Computed values

amorphous Si3N4 with 4.3 NH2 and 4.3 NH per nm² versus amorphous SiO2 with 4.1 OH per nm², initial uptake of bis(2,4-dimethylpentadienyl)ruthenium with no inhibitor, precursor at 10 Pa by transition-state theory on optB88-vdW//r2SCAN+rVV10 (no better than guessing on published processes) (remark: r2SCAN+rVV10 missed its lab check on sticking probabilities; first steps on ideal surfaces, not a film's selectivity; one patch of a glass that a learned potential made; the slab has a lower form; this approach missed its lab check on selectivity; uptake on Si3N4 may be too high; uptake on SiO2 is rough) -> log10 of the uptake rate on Si3N4 over that on SiO2 (250 °C) -2.0, log10 of the uptake rate on Si3N4 over that on SiO2 (350 °C) -2.2